Simulation summary

Crystal, Space group, Case, Theory, Calculated energy gap [eV]
MgLa3Al, Cmcm, "(001) surface, 5.4 Å film", r²SCAN+D3(BJ)+SOC, 0.0
tetragonal Pt4Si, P4/nmm, "(100) facet, film thickness 3.9 Å", HSEsol, 0.0
tetragonal Hf4VN4, I4/m, "(110) facet, film thickness 4.9 Å", PBEsol, 0.0
AlHfNbO6, P42nm, "(100) surface, 7.0 Å film", HSE06, 4.1
orthorhombic RhGeO4, Cmmm, "(010) facet, film thickness 12.6 Å", vdW-DF3-opt1, 0.0
tetragonal Zr4N5, I4/m, "(100) facet, film thickness 7.2 Å", HSE06, 0.0
ScHf3Pt2, -, "(110)-oriented slab, approximately 8 Å thick, indexed in the unit cell of the ordered structure", HSE06, 0.0
tetragonal CaPtAuAl2, P4/nmm, "(100) facet, film thickness 8.6 Å", HISS+SOC, 0.0
tetragonal LaRuCoB2, I-4m2, "(100) facet, film thickness 5.6 Å", r²SCAN+rVV10, 0.0
orthorhombic Nb2W2Mo, Fmm2, "(110) facet, film thickness 9.1 Å", r²SCAN+SOC, 0.0
tetragonal CrIr2Rh, I-4m2, -, PBEsol, 0.0
NiAu5, -, "(100) film, about 13 Å thick ({100} on the underlying tetragonal axes), with Cu for the outermost Au", HSE06, 0.0